First-principles data

When L10 NiPd in P4/mmm is calculated with PET-OMat-S (machine-learned potential) (remark: doubtful: the cell and its end members may not have kept one structure), the enthalpy of mixing ΔH<sub>mix</sub> with respect to pure Fm-3m nickel and Fm-3m palladium is 23.01 meV per atom.